The C–C complex (C_O–C_O) in polar orthorhombic hafnium(IV) oxide (space group Pca2₁) (lowest-energy structure taken separately for each charge) was studied in DD-r2SCAN (remark: the supercell may bias an open shell's anisotropy; not checked against measurements), where its lowest principal value of the elastic dipole tensor for q = +1, EF = E_VBM (positive = expansive) equals -2.9 eV, its middle principal elastic dipole moment at charge +1, Fermi level at VBM (sign convention: positive expands the crystal) equals 11.6 eV and its elastic dipole tensor, max. principal value (q = +1, EF at VBM, > 0 for expansion) equals 24.3 eV.
The mean line of the regular O atoms 3 to 5.5 Å from the metal in the amorphous Al2O3 in a stack of amorphous Al₂O₃ layer between (110)-oriented tungsten electrodes with an additional 6.2 oxygen atoms per square nanometre was studied in PBEsol ΔSCF on r2SCAN geometries (remark: one small model of the interface; the stack has a lower, rebuilt form; the oxide's binding energies are probably too high), where its O 1s binding energy relative to the Fermi level, calibrated to one measured line equals 532.11 eV.
the gas-phase reaction Ge(iPr)4 → Ge(iPr)3 + iPr was studied in a collision-limit estimate on ωB97M(2)//PBE0-D3(BJ) (remark: not checked against measurements), where its log10 of the upper limit to the high-pressure-limit rate constant (s⁻¹) at 200 °C equals -12.1, its log10 of the upper limit to the high-pressure-limit rate constant (s⁻¹) at 300 °C equals -6.3 and its log10 of the upper limit to the high-pressure-limit rate constant (s⁻¹) at 400 °C equals -2.2.
Within r2SCAN+rVV10, adsorption structure of CF₃COOH on unterminated cubic TaN(100), distorted (associative (non-dissociative) adsorption at 0.65 nm⁻²) (remark: the thin slab distorts; the surface is metastable, as it has a lower form) is found to have a minimum O-Ta distance between adsorbate O and surface Ta of 2.03 Å, a minimum C-Ta distance between adsorbate C and surface Ta of 2.27 Å, a largest C-O bond length change upon adsorption of 0.201 Å, a largest change in C–C bond distance upon adsorption of -0.028 Å and a largest C-F bond length change upon adsorption of 0.019 Å.
the reaction CCHC* → CHC* + C* on Co(0001) was studied in harmonic transition-state theory on rev-vdW-DF2 (remark: this method missed its lab check on barriers; the barrier may be too low, as DFT didn't follow the whole path), where its log10 k_fwd (s⁻¹) at 200 °C equals 2.3, its log10 k_fwd (s⁻¹) at 300 °C equals 4.3, its log10 k_fwd (s⁻¹) at 400 °C equals 5.7 and its log10 of the reverse rate constant in s⁻¹ at 300 °C, per site at unit coverages equals 4.5.
Within PBEsol, the band of the symmetric Si-O stretch of O bonded to C and Si (mixed with the skeletal bend at Si bonded to C and three O; one mode per cell) at the reacting site after the step O-H* + SiPh(OMe)3 → O-SiPh(OMe)2* + MeOH on amorphous SiO₂ with 4.1 OH/nm² (1.5 nm² surface cell) (remark: such values missed their lab check in r2SCAN+rVV10; one small patch, and a learned potential made the glass; the product may have lower forms) is found to have a ν̃_harm of 765 1/cm.
B interstitial migration in Mo (molybdenum) (space group Im3̄m) (p(B₂H₆) = p(H₂) = 1 bar, assuming a dilute solution and no compound formation) was studied in r2SCAN+rVV10 + harmonic transition-state theory on rescaled r2SCAN geometries and vibrations (remark: the same calculation in r2SCAN missed its lab check on diffusivities), where its log₁₀ of the permeability Φ (atoms m⁻¹ s⁻¹) at 100 °C equals -11.2 and its log₁₀ of the permeability Φ (atoms m⁻¹ s⁻¹) at 400 °C equals 6.1.
oxygen vacancy in amorphous gallium–zinc oxide (Ga:Zn atomic ratio 1:5) (average over sites, Fermi energy at the conduction band bottom, with respect to ½O₂) was studied in r2SCAN (remark: a learned potential made the glass; not checked against measurements), where its formation energy in charge state +2 equals 3.78 eV and its formation energy in charge state 0 equals 3.57 eV.
Within PBEsol, Mg-Ti co-doped wurtzite AlN with 25% Mg and 25% Ti on the cation sites (zero pressure, one Al₂₄Mg₁₂Ti₁₂N₄₈ SQS) (remark: not checked against measurements) is found to have an a of 3.237 Å and a c-axis lattice parameter of 5.004 Å.
Within harmonic transition-state theory on RPBE//rev-vdW-DF2, the reaction Rh(chd)* → Rh(cyclo[CH2CHCHCHCHCH])* + H* on Rh(211) (chd: 1,3-cyclohexadiene) is found to have a log10 k_fwd (s⁻¹) at 200 °C of 9.6, a log10 k_fwd (s⁻¹) at 300 °C of 10.2, a log10 k_fwd (s⁻¹) at 400 °C of 10.6 and a log10 of the reverse rate constant in s⁻¹ at 300 °C, per site at unit coverages of 6.8.
Within r2SCAN, an O vacancy holding one H in amorphous Ga2O3 (mean over sites) (remark: a learned potential made the glass; not checked against measurements) is found to have a lowest single-hop barrier from metal-bound H to hydroxyl, charge state +1 of 1.36 eV and a minimum one-step diffusion barrier for H hopping between metal neighbors in the +1 charge state of 1.61 eV.
Within PBE0-D3(BJ)//ωB97X-D3(BJ), Pt(C₂H₄)(CO)₃ → Pt(CO)₃ + C₂H₄ (gas phase) (remark: not checked against measurements) is found to have a dissociation energy at 0 K of 0.41 eV.
CCHCHCCHCO adsorbed on Ir(111) was studied in rev-vdW-DF2 (remark: this method missed its lab check), where its E_f [CH₄(g)/H₂O(g)/H₂(g) reference] equals 6.12 eV.
SiH3(NMe2) adsorbed on Ge(100)-(2×1), with one OH and one H on each dimer, and every OH on the same side of the row (associative (non-dissociative) adsorption at 0.78 nm⁻²) was studied in r2SCAN+rVV10 (remark: at best metastable, as a reacted form is lower in r2SCAN+rVV10), where its surface distortion energy equals 0.13 eV, its adsorbate deformation energy equals 0.11 eV, its interaction energy of adsorbate and substrate frozen in their adsorbed geometries equals -0.89 eV and its non-local dispersion part of the adsorption energy equals -0.26 eV.
Within LDA, Gd-doped monoclinic Hf₀.₅Zr₀.₅O₂ (P21/c) with Gd on 6.25% of cation sites and charge-compensating vacancies on 1.56% of O sites (lattice-matched to the polar phase's (111) plane under +2% biaxial strain, own minimum-energy orientation, cation disorder from a single Hf₁₅Zr₁₅Gd₂O₆₃ SQS) (remark: not checked against measurements) is found to have a relative energy with respect to the ferroelectric Pca2_1 film of 0.7 meV per formula unit.
The reaction O-H* + AsH3 → O-AsH2* + H2 on amorphous Si₂N₂O slab bearing NH₂ (1.7 nm⁻²), OH (3.4 nm⁻²) and NH (3.4 nm⁻²) (surface cell area 1.18 nm²) was studied in optB88-vdW//r2SCAN+rVV10 (remark: not checked against measurements; its edge-sharing tetrahedra may be unusually reactive; one patch of a glass that a learned potential made; the slab has a lower form), where its E(adsorbed products) − E(separated reactants) equals 0.18 eV, its E(separated products) − E(separated reactants) equals 0.21 eV, its annealed-surface reaction energy, separated reactants to separated products equals 0.13 eV and its by-product desorption energy equals 0.03 eV.
The reaction MoCl5 → MoCl4* + Cl* at a full inhibitor layer of hexafluoroacetylacetone (enol) (bound by Hhfac + OH* → C5HO2F6* + H2O; 2.7 per nm²) on amorphous Al₂O₃ with 7.2 OH/nm² (surface cell area 1.11 nm²) was studied in r2SCAN+rVV10 (remark: an unconfirmed saddle; one patch of a glass that a learned potential made; the slab has a lower form), where its Bader atomic charge of the Al atom taking part in the reaction, at the transition state equals 2.56 e, its Bader atomic charge of the O atom taking part in the reaction, at the transition state equals -1.22 e, its Bader atomic charge of the Mo atom taking part in the reaction, at the transition state equals 2.14 e and its Bader atomic charge of the Cl atom taking part in the reaction, at the transition state equals -0.67 e.
Within RPBE//rev-vdW-DF2, AlH(CH₃)₂I(a) → AlH(CH₃)₂(a) + I(a) on the Al-terminated (001) face of θ-CuAl₂ is found to have a forward barrier Ea,fwd, referenced to the adsorbed reactant of 0.13 eV.
Within HSE06, Ti_W in free-standing monolayer 2H-WSe₂ is found to have a stable charge state at midgap Fermi level of -1 e, an upper end of the range of stable charges of 0.00 e and a lower limit of the stable charge-state range of -2 e.
the gas-phase dissociative ionization e⁻ + Y(tBu)Cl2 → YCl2 + tBu⁺ + 2 e⁻ was studied in ωB97M-V//ωB97X-D3(BJ) (remark: not checked against measurements), where its thermochemical threshold at 0 K equals 9.16 eV.
Within HSE06+rVV10 on r2SCAN+rVV10 geometries, one In atom on free-standing pristine monolayer 1T-PtSe2 (remark: the same calculation in r2SCAN+rVV10 missed its lab check; may not be converged) is found to have an E_bind at the most favourable binding site, free-atom reference, positive when bound of 1.95 eV and a saddle-point energy for permeation relative to the free atom of 0.12 eV.
*CH₃NHCH₂ → *CH₃NHCH + *H over Ru(0001) was studied in r2SCAN+rVV10//rev-vdW-DF2 (remark: the same calculation in rev-vdW-DF2 missed its lab check), where its forward barrier Ea,fwd, referenced to the adsorbed reactant equals 0.35 eV.
MoCl5 adsorbed on a full inhibitor layer of (dimethylamino)trimethylsilane (bound by SiMe3(NMe2) + H* → SiC3H9* + C2H7N; 2.0 per nm²) on β-Si3N4(0001) with 6.0 OH and 6.0 NH per nm² (1.50 nm² cell, gas at 10 Pa) was studied in transition-state theory on HSE06-D3(BJ)//r2SCAN+rVV10 (remark: not checked against measurements; the slab has a lower form; with estimated vibrations), where its log10(equilibrium coverage) of the molecularly adsorbed species at 400 °C, as a fraction of sites and with reactions neglected equals -9.2.
an O vacancy in amorphous In-Zn oxide (In:Zn = 1:1) (162-atom sample no. 3) was studied in r2SCAN + transition-state theory (remark: a learned potential made the glass; not checked against measurements), where its defect diffusivity at 100 °C in charge state +2, as log10(D in cm²/s) equals -13.9, its defect diffusivity at 200 °C in charge state +2, as log10(D in cm²/s) equals -11.8, its defect diffusivity at 300 °C in charge state +2, as log10(D in cm²/s) equals -10.4 and its defect diffusivity at 400 °C in charge state +2, as log10(D in cm²/s) equals -9.4.
the reaction RuCl₂(CO)₃* → RuCl₂(CO)₂* + CO* on Ru/Si-terminated CsCl-type RuSi(110) was studied in rev-vdW-DF2, where its Ru–C distance in the transition state, breaking bond equals 2.57 Å, its magnitude of the TS imaginary frequency with the slab atoms held fixed equals 59 1/cm, its net atomic Bader charges summed over the adsorbate in the transition state equals -0.85 e and its zero-point vibrational energy correction to the forward reaction barrier equals 0.01 eV.
Within transition-state theory on rev-vdW-DF2//r2SCAN+rVV10, the reaction CH3* + H* → CH4(g) (recombinative desorption) at two neighbouring atoms of a step's edge (Si-CH3 and Si-H) on 4H-polytype SiC, (0001̄) surface with bilayer steps, remaining dangling bonds terminated by H (2.62 nm² supercell) (remark: r2SCAN+rVV10 missed its lab check on barriers; a spin crossing wasn't calculated; a state with two lone dangling bonds may have a lower, spin-polarized form) is found to have a log10 of the rate constant in s⁻¹ at 1100 °C of 1.7, a log10 of the rate constant in s⁻¹ at 1350 °C of 3.6 and a log10 of the rate constant in s⁻¹ at 1600 °C of 4.9.
Within HSE06, interstitial H near the interface of amorphous Al2O3 on β-Ga2O3(-201) (0.0 Å into the β-Ga2O3 from interface 2, bonded to 1 O at charge +1, bonded to 1 Ga at charge -1) (remark: one site in one model; its depth differs with its charge; this method missed its lab check; includes rebonding) is found to have a mass-weighted displacement ΔQ between charge states +1 and -1 of 6.3 amu^½ Å.
Within HISS, amorphous InGaZnO₄ (quenching rate = 3 K/ps) with one O atom replaced by N (oxygen position formerly bound to one zinc (1.99 Å) and two indium atoms (2.03, 2.05 Å)) (remark: a learned potential made the glass; not checked against measurements, and a related check on crystals missed; a single hole may be bound too weakly; one site in one model) is found to have a charge-state transition level (+/0) under the CBM of 1.69 eV, a charge-state transition level (0/−) under the CBM of 0.94 eV, a charge-state transition level (+/0) referenced to the VBM of 1.97 eV and a charge-state transition level (0/−) referenced to the VBM of 2.72 eV.
rock salt Al0.75Sc0.25N with Ca on 6.25% of the cation sites and compensating vacancies on 2.08% of the N sites (stress-free, one quasi-random Al33Sc12Ca3N47 cell) was studied in r2SCAN+rVV10 (remark: not checked against measurements), where its a equals 4.230 Å.
Ru vacancy in Ru2Si (space group Pnma) (the 4c Ru site whose nearest neighbor is Si at 2.45 Å) was studied in LAK + defect scattering theory (remark: not checked against measurements), where its direction-averaged residual resistivity per atomic percent in the dilute limit equals 35.8 μΩ cm per at.%.
a single layer of MoS₂ in which 11.5 S per nm² have been exchanged for Cl (1.40 nm² supercell) was studied in RPBE//r2SCAN+rVV10, where its vacuum-level shift ΔE_vac from the unmodified surface, with the slab-interior potential as reference equals -1.17 eV.
Within r2SCAN+rVV10, (1-ethyl-1,4-cyclohexadiene)(ethylbenzene)ruthenium adsorbed on a full inhibitor layer of aniline (bound by aniline → C6H6N* + ½ H2; 4.5 per nm²) on pristine TiN(100) (surface cell area 1.78 nm²) (remark: not checked against measurements; its electronic state is in doubt) is found to have a molecular ΔE_ads (negative for binding) of -0.60 eV.